Simulation summary

HSE06+D3(BJ) run on BrI (space group Cmcm) (remark: doubtful: it relaxed to a cell whose proportions differ from the given one's by over 8%) finished: calculated band-gap energy = 1.92 eV
PET-OMAD-S (machine-learned potential) run on In3GaAs4 (space group P-4m2), +1.5% biaxial strain in the (110) plane, other dimensions held finished: total energy per atom referenced to zero strain = 4.273 meV/atom, average in-plane stress (tensile positive) = 1.673 GPa
DFT (r2SCAN) run on BaPbZr2O6 (space group Imm2, orthorhombic) finished: volume = 14.8 Å3/atom
DFT (r2SCAN) run on Hf6NiGe2 (space group P-62m, hexagonal), -1% uniaxial deformation along [0001] finished: lowest q = 0 optical phonon frequency ν_opt (minus sign if imaginary) = 97.50 cm^-1
DFT (r2SCAN) run on Ti2N (space group Cmcm, orthorhombic) finished: ρ = 4.998 g/cm3, average distance from each atom to its closest neighbor = 2.047 Å, a-axis lattice constant = 2.956 Å, lattice parameter b = 11.30 Å, unit-cell edge length c = 4.367 Å, mean bond length between the N site and its 6 nearest neighbours = 2.097 Å; vs observed: Ti2N (P42/mnm): density = 4.913 g/cm³ (X-ray density)
r2SCAN+D3(BJ) run on ScBi3Se4Te2 (space group Cm) finished: lowest q = 0 optical phonon frequency ν_opt (minus sign if imaginary) = 37.00 cm^-1
hybrid DFT (HSE06) run on BaMgIn3 (space group I-4m2, tetragonal) finished: volume = 29.6 Å3/atom
DFT (r2SCAN) run on AgPbSeI (space group R3m) (remark: doubtful) finished: electron effective mass = 0.31 m_e